DFT results

Calculations on Sr4H7 [P-43m] with the RPA on the volume (on r2SCAN's orbitals) yield an equilibrium volume V_0 within the random phase approximation (RPA) of 18.04 Å3/atom.